Crystal	Space group	System	Method	Remark	Result
underdense amorphous InGaZnO4 of density 5.53 g/cm³	-	Zn atom (neighbours O at 1.86, 1.88 and 1.89 Å; nearest metal Ga at 2.94 Å; 3.48 Å from the defect) at interstitial H (charge +1; as a hydroxyl; nearest metals Ga at 2.4 Å, In at 2.7 Å, Ga at 2.8 Å, Zn at 2.9 Å and In at 3.5 Å)	HSE06 ΔSCF on r2SCAN geometries	not checked against measurements; a learned potential made the glass; without the cell's charged background, about 0.2 eV higher per unit of positive charge	XPS chemical shift ΔEb of the Zn 2p level relative to its mean in the defect-free film 0.49 eV
single Mo adatom on a free-standing pristine InSe monolayer	-	where it lands	r2SCAN+rVV10	-	atoms-in-molecules (AIM) charge on Mo 0.54 e; Hirshfeld spin population of Mo, N↑ − N↓ 4.65 μB; spin moment of the whole cell (N↑ − N↓) 6 μB; shortest Mo-Se distance 2.79 Å
Sr2Au6Zn3 intermetallic	#167	r2SCAN structure	r2SCAN + SOC	-	areal ballistic conductance for transport normal to the (0001) plane 0.382 ×10¹⁵ S/m²; areal ballistic conductance for transport normal to the (10-10) plane 0.385 ×10¹⁵ S/m²; areal ballistic conductance for transport normal to the (11-20) plane 0.379 ×10¹⁵ S/m²; areal ballistic conductance for transport normal to the (10-11) plane 0.386 ×10¹⁵ S/m²
Mo	Im-3m	free-standing 1.78 nm thick (110) film, 8 atomic layers, with 7.1 H atoms/nm² adsorbed in an ordered layer on the top face, 300 K, current along [1-1-1]	RPBE on rescaled r2SCAN geometries	not checked against measurements	ballistic-limit G/W 28.3 G₀/nm; ballistic conductance per unit area 1.22 ×10¹⁵ S/m²; bulk-normalized ballistic conductance per area 1.00; σ/σ_bulk (same constant τ) 0.737; ballistic conductance normalized to the clean-film value in the same crystallographic direction 0.927
h-BN	P63/mmc	Br on N's site	DD-RSH-CAM	-	no-phonon line energy for electron trapping by the defect in charge state +1 3.50 eV; lattice reorganization energy λ (e⁻ capture, initial q = +1) 1.36 eV; mean phonon energy of the q → q − 1 electron-capture transition with q = +1 65 meV; lower bound to the Huang-Rhys S factor for electron capture at a centre in charge state +1 20.9; classical NMP barrier (e⁻ capture, initial charge state +1) 0.84 eV; photoluminescence peak energy for radiative recombination of a conduction-band electron with the defect in charge state +1 2.14 eV
bare Cu(100) following bromine adsorption, 1.0 × 10¹⁴ cm⁻² Br added	-	1.01 nm² cell	r2SCAN+rVV10	-	mean Bader charge before modification of surface Cu bonded to 1 Br of the added atoms -0.02 e; post-modification mean Bader charge of surface Cu bound to 1 added Br 0.10 e; mean d(Cu–Cu) of intact back bonds, pre-modification, surface Cu receiving 1 added Br 2.499 Å; mean Cu–Cu back-bond length after modification, intact back bonds of surface Cu bonded to 1 added Br 2.525 Å
monoclinic HfO2	P21/c	Cr migration by the interstitial mechanism, path: the lowest for long-range travel along one line, charge +3	r²SCAN	a rival form or path lies close; not checked against measurements	activation volume for migration (positive when the barrier increases with pressure) 8.4 Å^3
the aqueous cleavage of the Si-O bond of Si(OSiH3)3-OH (a cluster model of SiO2) by H2PO4⁻	-	3 further explicit waters, etchant at 1 mol/L, associative path	PBE0-D3(BJ)/SMD//B3LYP-D4	this method missed its lab check	largest free energy barrier at 25 °C measured from the reactants or any preceding minimum 51.4 kJ mol⁻¹; log10 of the pseudo-first-order Eyring rate constant per bond in s⁻¹ at 25 °C and 1 mol/L etchant 3.8
hydroxylated (101) surface of α-cristobalite SiO2, 4.9 OH nm⁻², all single silanols	-	reaction Hf-O-H* + TiCl4 → Hf-O-TiCl3* + HCl (next cycle's ligand exchange; following O-H* + HfCl4 → O-HfCl3* + HCl and then O-HfCl3* + H2O → O-HfCl2(OH)* + HCl and then O-HfCl2(OH)* + H2O → O-HfCl(OH)2* + HCl and then O-HfCl(OH)2* + H2O → O-Hf(OH)3* + HCl; the grafted Hf is bonded to one O and one OH of the surface), 1.63 nm² cell	RPBE//r2SCAN+rVV10	not checked against measurements	ΔE_rxn from the separated reactants to the separated products, at the most favourable site found 0.23 eV
SiF2 adsorbed on Si-terminated CoSi2(111)	-	-	rev-vdW-DF2	-	change in zero-point energy upon adsorption 0.06 eV; net Bader charge of the adsorbate 0.08 e; change in work function due to adsorption of one adsorbate per 1.12 nm² 0.21 eV; harmonic ν_max of the adsorbate 859 cm^-1
bare TiN(100)	-	surface Ti atom (bonded to 5 N, and to C of the adsorbate; level with the adsorbate-free surface's top heavy atom; one of 2 alike) beside intact adsorbed thiophene, coverage 0.86 per nm²	r2SCAN on r2SCAN+rVV10 geometries	-	Q_Bader of Ti (ground state) 1.90 e; Bader charge of Ti with the core hole (hole charge included) 1.52 e
CsCl-type AlRu	-	Ru-site Li (Li_Ru)	GGA-PBEsol	not checked against measurements	hydrostatic strain-induced shift in formation energy at ΔV/V = -1.5% 24 meV; hydrostatic strain-induced shift in formation energy at ΔV/V = +1.5% -33 meV; change in defect formation energy at -2% biaxial strain in the (001) plane 7 meV; change in defect formation energy at +2% biaxial strain in the (001) plane -65 meV; ΔE^f (σ ∥ [100], ε = -1%) 4 meV; ΔE^f (σ ∥ [100], ε = +1%) -10 meV
aqueous-phase scission of the silicon–oxygen bond in Si(OH)2F-OSiH3 (a molecular model for SiO2) by H2O2 (whose oxygen–oxygen bond stays intact)	-	3 further explicit waters, etchant at 1 mol/L, associative path	ωB97M-V/C-PCM//B3LYP-D4	this method missed its lab check; in ωB97M-V/SMD it lies below a neighboring minimum, so is no barrier from that side	Gibbs free energy of the first transition state (Si-O bond formation and H transfer) relative to the separated reactants at 25 °C 49.9 kJ mol⁻¹
gaseous MgMe(OH)	-	name: hydroxo(methyl)magnesium	ωB97M-V without VV10//ωB97X-D3(BJ)	not checked against measurements	α_iso (static, electronic) 6.42 Å^3
coherently strained Ti on Rh(111)	-	-	GGA-PBEsol	the same calculation in r2SCAN+rVV10 missed its lab check on wetting	wetting energy per atom for monolayer 1 (relative to unstrained bulk metal, negative if wetting is favorable) -0.38 eV; incremental formation energy per atom of layer 2 vs. unstrained bulk metal 0.07 eV; incremental formation energy per atom of layer 3 vs. unstrained bulk metal 0.18 eV; energy per unit area to cover the bare substrate with one monolayer taken from the bulk metal -0.98 J m-2; adsorption energy per atom of the first monolayer, free-atom reference (positive = exothermic) 6.20 eV; first-monolayer subsurface energy relative to the surface overlayer, per atom (negative if burial is favoured) -0.96 eV
amorphous InGaZnO_x (In/Ga/Zn molar ratio 2/1/3)	-	H atom (of a hydroxyl; nearest O at 0.980 and 2.34 Å; its O has Zn at 2.00 Å (which has 4 O), In at 2.14 Å (5 O), In at 2.15 Å (5 O); H at 1.58 Å) at an O vacancy holding two H (charge +2; as one H on metal and a hydroxyl; the missing O was bonded to 1 In and 3 Zn; nearest metals Zn at 1.7 Å, Zn at 2.2 Å, Zn at 2.2 Å, In at 2.5 Å and Zn at 3.0 Å)	r²SCAN	such values missed their lab check, which had only other elements; a learned potential made the glass	C_Q (e²qQ/h) of ²H 0.249 MHz; quadrupolar asymmetry 0.05
free-standing (110) slab of tetragonal (P42/nmc) ZrO2 with 6 cation layers	-	indexed on a 3.6 × 3.6 × 5.2 Å cell, with 1 × (O replaced by 2 F) on each face per 26 Å² cell	LDA on r2SCAN+rVV10 geometries	not checked against measurements	bulk energy of the parent phase with respect to monoclinic P21/c bulk 54.7 meV per cation
the gas-phase reaction NCCHO → HCO + CN	-	-	CCSD(T)//PBE0-D3(BJ)	not checked against measurements; a large T1 diagnostic	ΔrH(298 K) 428.2 kJ mol⁻¹
H loss from HN(CH3)2* to give N(CH3)2* and H* on the N-terminated (10-11) facet of epsilon-TaN	-	-	harmonic transition-state theory on optB88-vdW//rev-vdW-DF2	the same calculation in rev-vdW-DF2 missed its lab check on barriers	log₁₀ of the forward rate constant kf (s⁻¹) at 200 °C 5.7; log₁₀ of the forward rate constant kf (s⁻¹) at 300 °C 7.0; log₁₀ of the forward rate constant kf (s⁻¹) at 400 °C 7.9; base-10 logarithm of the per-site reverse rate constant in s⁻¹ at 300 °C and unit coverages -2.0; log10 of the reactive sticking probability at 300 °C 0.0
(Al, Ge)-codoped Hf0.5Zr0.5O2 in the antipolar Pbca structure (12.5% and 6.25% cation substitution, respectively, with compensating vacancies at 3.12% of O sites)	-	stress-free, one quasi-random Hf13Zr13Al4Ge2O62 cell	r2SCAN+rVV10	-	average effective coordination number of Ge 5.4; mean bond distance of Ge to its bonded neighbours 1.871 Å; average effective coordination number of O 3.1; mean bond distance of O to its bonded neighbours 2.073 Å
Yb-for-Al substitution at the (10-10) 180° domain wall of wurtzite-structure AlN	-	the zigzag inversion boundary IDB*, charge 0, one defect per 93 Å² of wall, wall moving held flat	PBEsol on r2SCAN+rVV10 geometries	not checked against measurements	Ea for the wall step through the defect, easier direction 2.954 eV; migration barrier for the domain-wall step through the defect, harder direction 3.068 eV; Ea for domain-wall motion past the defect (overall, easy direction) 3.018 eV; overall barrier to wall passage through the defect, higher-barrier direction 3.068 eV; intrinsic domain-wall motion barrier (no defect) for the same wall area 2.868 eV
amorphous InGaZnO_x (In/Ga/Zn molar ratio 3/1/1)	-	O atom (bonded to 2 In and 1 Ga; to 3 In and 1 Ga without the defect; 3.34 Å from the defect) at an O vacancy holding one H (charge -1; as H on metal; the missing O was bonded to 2 In and 1 Ga; nearest metals Ga at 1.9 Å, In at 2.2 Å, In at 2.5 Å, In at 3.5 Å and In at 3.7 Å)	r²SCAN	not checked against measurements; a learned potential made the glass; it may ionize in a larger cell; metals trap two of the electrons, and in HSE06 such forms are almost never as stable as charge +1; without the cell's charged background, about 0.2 eV higher per unit of positive charge; with the core hole its sign may differ	initial-state O 1s binding energy relative to the average for oxygen in the defect-free film 0.32 eV; initial-state ΔBE(O 1s) vs. the same atom without the defect -0.54 eV
Si(001)-(2×1):H surface, apart from the reacting sites	-	reaction SiHCl3(g) → SiHCl2* + Cl* (dissociative adsorption) at the two atoms of one dimer (bare Si and bare Si), 2.36 nm² cell	transition-state theory on HSE06-D3(BJ)//r2SCAN+rVV10 with a ωB97M-V cluster correction	r2SCAN+rVV10 missed its lab check on barriers	log10 of the rate constant in s⁻¹ from the adsorbed state at 800 °C 10.8; log10 of the rate constant in s⁻¹ from the adsorbed state at 1000 °C 11.0
Ge-I	-	pair made of a monovacancy and a monovacancy (Vac_Ge–Vac_Ge), at the measured lattice, charge -3, spin 1/2, about C1 symmetry, nucleus: Ge with 3 Ge at 2.50 to 2.52 Å, 5.36 Å from the atom with the most spin	r2SCAN on HSE06 geometries	probably depends on the cell's size; sensitive to the k-mesh	Voronoi spin population of the atom 0.038 electrons